compound, system, theory, remark, result
otherwise H-covered Si(001)-2×1 with rebonded SB steps, "reaction GeH4(g) → GeH3* + H* (dissociative adsorption; GeH3 goes to the Ge atom and H to the Si atom) at two neighbouring rebonded atoms at a step's foot (bare Si and bare Ge), 4.73 nm² cell", r2SCAN+rVV10, not checked against measurements, "energy of adsorption before reaction, with negative values for bound states -0.36 eV; ΔE_rxn from the separated reactants to the product -2.40 eV"
clean (001) surface of silicon with 2×1 periodicity, "reaction SiH4(g) → SiH3* + H* (dissociative adsorption) at facing atoms of two dimer rows (bare Si and bare Si), 2.36 nm² supercell", HSE06-D3(BJ)//r2SCAN+rVV10, not checked against measurements, "energy of adsorption before reaction, with negative values for bound states -0.56 eV"
hydroxylated α-cristobalite SiO2(101) with 4.9 single silanols per nm², "reaction O-Ru(EtCp)* + H2 → O-RuH* + EtCpH (co-reactant's ligand exchange; following O-H* + Ru(EtCp)(dmpd) → O-Ru(EtCp)* + Hdmpd; the grafted Ru is bonded to one O and one OH of the surface; dmpd = 2,4-dimethylpentadienyl), 1.63 nm² supercell", RPBE//r2SCAN+rVV10, not checked against measurements; the reference surface relaxed to a lower form, "energy of adsorption before reaction, with negative values for bound states -0.05 eV; ΔE_rxn from the separated reactants to the separated products 2.38 eV; E(separated products, best site found) − E(separated reactants) 2.39 eV"
H-covered Ge(111), "reaction SiH4(g) + H* → SiH3* + H2(g) (exchange with a surface group; the molecule's Si atom gives one of its own H atoms to the leaving group, and takes the surface's) at a surface Ge atom, 1.25 nm² cell", ωB97M-V//r2SCAN+rVV10, not checked against measurements, "energy of adsorption before reaction, with negative values for bound states -0.18 eV; ΔE_rxn from the separated reactants to the separated products -0.25 eV; E(adsorbed products) − E(separated reactants), before desorption -0.29 eV; desorption energy E_des (gaseous product) 0.04 eV"
"ZrO2(-111) (monoclinic phase, bare surface)", "etch step *ZrBr + HBr(g) → *ZrBr-Br + H (on 1 O) (HBr splitting its H-Br bond; once the site has reacted with 1 HBr), 1.33 nm² supercell", ωB97M-V//r2SCAN+rVV10, not checked against measurements, energy of adsorption before the reaction step (negative if bound) -0.58 eV
"NH2/NH-terminated β-Si3N4(0001) (6.0 NH2 nm⁻², 6.0 NH nm⁻²)", "reaction N-H* + SiH3(NSi2H6) → N-SiH3* + disilazane (first ligand exchange), 1.50 nm² supercell", r2SCAN+rVV10, not checked against measurements, "energy of adsorption before reaction, with negative values for bound states -0.48 eV; ΔE_rxn from the separated reactants to the separated products -0.17 eV; E(adsorbed products) − E(separated reactants), before desorption -0.56 eV; desorption energy E_des (gaseous product) 0.40 eV"
clean GaN(10-10), "etch step CHF3(g) → CF2 (near the surface, with no covalent bond to it) + F (on 1 Ga) + H (on 1 N) (CHF3 breaking its C-F bond), cell area 0.99 nm²", r2SCAN+rVV10, not checked against measurements, energy change on adsorption of the intact reactant (negative if bound) -0.60 eV; reaction energy ΔE_r (product relative to isolated reactants) -0.17 eV
"clean Si(001)-2×1, with one C atom just under the site", "reaction SiH4(g) → SiH3* + H* (dissociative adsorption) at the two atoms of one dimer (bare Si and bare Si), 2.36 nm² cell", HSE06-D3(BJ)//r2SCAN+rVV10, not checked against measurements, "energy of adsorption before reaction, with negative values for bound states -0.49 eV; ΔE_rxn from the separated reactants to the product -2.56 eV"
clean amorphous HfO2 surface, "etch step *HfCl + *O + HCl(g) → *HfCl-Cl + *O-H (HCl splitting its H-Cl bond; once the site has reacted with 1 HCl), 1.19 nm² supercell", rev-vdW-DF2//r2SCAN+rVV10, not checked against measurements; one patch of a glass that a learned potential made, energy of adsorption before the reaction step (negative if bound) -0.51 eV
"fluorinated alpha-Al2O3(0001), 15.3 F/nm²", "ligand transfer F* + Si(CH3)4 → CH3* + SiF(CH3)3, which hands CH3 to a top Al atom (originally bonded to 3 O and 3 F), 1.37 nm² supercell", ωB97M-V//r2SCAN+rVV10, not checked against measurements, "energy of adsorption before the reaction step (negative if bound) -0.30 eV; overall reaction energy for the lowest-energy surface structure found, separated reactants to separated products 1.27 eV"
bixbyite In2O3(111) ALD starting surface with 3.4 bridging hydroxyls (OH) per nm², "reaction O-Sn(NMe2)3* + H2O → O-Sn(NMe2)2(OH)* + HNMe2 (co-reactant's ligand exchange; following O-H* + Sn(NMe2)4 → O-Sn(NMe2)3* + HNMe2; the grafted Sn is bonded to one O of the surface), 1.78 nm² supercell", HSE06-D3(BJ)//r2SCAN+rVV10, not checked against measurements, "energy of adsorption before reaction, with negative values for bound states -0.70 eV; ΔE_rxn from the separated reactants to the separated products -0.28 eV; E(adsorbed products) − E(separated reactants), before desorption -1.56 eV; desorption energy E_des (gaseous product) 1.27 eV"
(2×1) phase of Cl-covered Ge(001), "reaction H2(g) + Cl* → H* + HCl(g) (exchange with a surface group; the two bonds swap partners) at a surface Sn atom next to Ge, 2.56 nm² supercell", r2SCAN+rVV10, not checked against measurements, "energy of adsorption before reaction, with negative values for bound states -0.03 eV; ΔE_rxn from the separated reactants to the separated products 0.73 eV; E(adsorbed products) − E(separated reactants), before desorption 0.53 eV; desorption energy E_des (gaseous product) 0.20 eV"
adsorbate-free W(110), "reaction BH3 → BH2* + H* (dissociative adsorption), 1.13 nm² supercell", rev-vdW-DF2//r2SCAN+rVV10, not checked against measurements, "energy of adsorption before reaction, with negative values for bound states -3.13 eV; ΔE_rxn from the separated reactants to the product -3.11 eV; E_rxn at the most stable site found (product vs. separated reactants) -3.37 eV"
adsorbate-free Mo(110), "reaction BCl3 → BCl2* + Cl* (dissociative adsorption), 1.12 nm² supercell", RPBE//r2SCAN+rVV10, not checked against measurements, "energy of adsorption before reaction, with negative values for bound states -0.95 eV; ΔE_rxn from the separated reactants to the product -1.78 eV; E_rxn at the most stable site found (product vs. separated reactants) -1.84 eV"
(010) surface of YF3, "ligand transfer F* + Hacac → acac* + HF, which hands acac to a top Y atom (originally bonded to 8 F), 1.66 nm² supercell", RPBE//r2SCAN+rVV10, not checked against measurements, "energy of adsorption before the reaction step (negative if bound) 0.12 eV; ΔE_rxn (separated reactants → separated products) 0.78 eV; energy of the adsorbed products relative to the separated reactants, before desorption 0.36 eV; desorption energy of the product molecule 0.42 eV"
InF3(01-12), "ligand transfer F* + Sn(acac)2 → acac* + SnF(acac), which hands acac to a top In atom (originally bonded to 6 F), 1.17 nm² cell", ωB97M-V//r2SCAN+rVV10, not checked against measurements; crowded by its periodic images, energy of adsorption before the reaction step (negative if bound) -1.83 eV
bare Ir(111), "reaction NH3 → NH2* + H* (dissociative adsorption), 1.02 nm² cell", r2SCAN+rVV10, not checked against measurements, "energy of adsorption before reaction, with negative values for bound states -1.40 eV; ΔE_rxn from the separated reactants to the product -1.01 eV"
HfF4(100) with a single HfF4 unit added, "ligand transfer F* + SiCl4 → Cl* + SiFCl3, which hands Cl to the added Hf atom (originally bonded to 6 F), 1.52 nm² supercell", ωB97M-V//r2SCAN+rVV10, not checked against measurements, "energy of adsorption before the reaction step (negative if bound) -0.65 eV; ΔE_rxn (separated reactants → separated products) -0.07 eV; energy of the adsorbed products relative to the separated reactants, before desorption -0.75 eV; desorption energy of the product molecule 0.68 eV; overall reaction energy for the lowest-energy surface structure found, separated reactants to separated products -0.28 eV"
clean (111) surface of platinum, "etch step HCl(g) → Cl (on 3 Pt) + H (on 1 Pt) (HCl breaking its H-Cl bond), 1.07 nm² supercell", r2SCAN+rVV10, not checked against measurements; its electronic state is in doubt, energy of adsorption before the reaction step (negative if bound) -0.35 eV; ΔE from the separated reactants to the product -1.29 eV
OH-terminated amorphous InGaZnO4 (6.9 OH/nm²), "reaction O-AlMe2* + H2O → O-AlMe(OH)* + CH4 (co-reactant's ligand exchange; following O-H* + AlMe3 → O-AlMe2* + CH4; the grafted Al is bonded to one O and one OH of the surface), 1.16 nm² supercell", HSE06-D3(BJ)//r2SCAN+rVV10, not checked against measurements; one patch of a glass that a learned potential made, "energy of adsorption before reaction, with negative values for bound states -0.77 eV; E(separated products, best site found) − E(separated reactants) -1.64 eV"
fluorinated β-Ga2O3(010) with 11.6×10¹⁴ F/cm², "ligand transfer F* + HCl → Cl* + HF, which hands Cl to a top Ga atom (originally bonded to 3 F and 2 O), 1.37 nm² supercell", HSE06-D3(BJ)//r2SCAN+rVV10, "not checked against measurements; the surface is metastable, as it has a lower form", "energy of adsorption before the reaction step (negative if bound) -0.62 eV; ΔE_rxn (separated reactants → separated products) -0.53 eV; energy of the adsorbed products relative to the separated reactants, before desorption -1.51 eV; desorption energy of the product molecule 0.98 eV"
Al-adatom-stabilized clean AlN(0001)-(2×2) surface, "reaction N2H4(g) → N2H3* + H* (dissociative adsorption; N2H3 goes to the Al rest atom and H to the Al adatom) at an adatom and the nearest rest atom (bare Al and bare Al), 1.00 nm² supercell", RPBE//r2SCAN+rVV10, not checked against measurements, "energy of adsorption before reaction, with negative values for bound states -1.23 eV; ΔE_rxn from the separated reactants to the product -1.64 eV"
α-AlF3(01-12) at the hexacoordinated surface site, "ligand transfer F* + Hhfac → hfac* + HF, which hands hfac to a top Al atom (originally bonded to 6 F), 1.92 nm² supercell", rev-vdW-DF2//r2SCAN+rVV10, not checked against measurements, "energy of adsorption before the reaction step (negative if bound) -1.52 eV; ΔE_rxn (separated reactants → separated products) -0.74 eV; energy of the adsorbed products relative to the separated reactants, before desorption -1.71 eV; desorption energy of the product molecule 0.97 eV; overall reaction energy for the lowest-energy surface structure found, separated reactants to separated products -0.86 eV"
(10-14) surface of CoCl2, "ligand transfer Cl* + Zn(C2H5)2 → C2H5* + ZnCl(C2H5), which hands C2H5 to a top Co atom (originally bonded to 5 Cl), 1.49 nm² supercell", rev-vdW-DF2//r2SCAN+rVV10, not checked against measurements, "energy of adsorption before the reaction step (negative if bound) -0.71 eV; overall reaction energy for the lowest-energy surface structure found, separated reactants to separated products -0.43 eV"